Compound, Space group, System, Functional, Result, lab value
Be4CdTe5, "I-4m2, #119", (1110) slab, "HSE06, as a correction to r²SCAN+rVV10", ionisation energy by HSE06 5.32 eV; electron affinity by HSE06 at the most stable face 2.99 eV, -
SnCaSe2, "I4_1/amd, #141", -, r²SCAN, formation energy -1.35 eV/atom, -
melilite-type BeCa2Si2O7, -, (001) slab, "HSE06, as a correction to r²SCAN+rVV10", ionisation energy by HSE06 4.03 eV; electron affinity by HSE06 -2.90 eV, -
TaIr5Al4, P4/mmm, -, r²SCAN+rVV10, formation energy -0.98 eV/atom, -
La2Si3O9, P-1, -, r²SCAN, density 3.90 g/cm³; energy above competing phases 139 meV/atom; cohesive energy 6.64 eV/atom, -
rhombohedral C60 polymer (C), -, -, r²SCAN+rVV10, formation energy 0.44 eV/atom, "C (diamond, Fd-3m): formation enthalpy = 1.9 kJ/mol"
GaTcSc4, "F-43m, #216", -, r²SCAN, bulk modulus 78 GPa, -
W2Gd2O9, "P2_1/c, #14", -, HSE06, computed band gap 4.74 eV, -